amorphous ternary oxide containing indium and zinc in a mole ratio of 2 to 1, In atom (bonded to 6 O at 2.11 to 2.27 Å), defect-free, quenched sample 4 / HSE06 on r2SCAN geometries (remark: such values missed their lab check, which had only other elements; a learned potential made the glass) / quadrupole coupling constant C_Q of ¹¹⁵In 181 MHz